DFT results

compound, symmetry, system, theory, volume [Å³/atom]
GeSi2, #164, biaxially strained by +0.5% in the (0001) plane, WC, 21.1
Ta5Ru, Cmmm, +3% uniaxial strain along [100], DFT-PBEsol, 17.0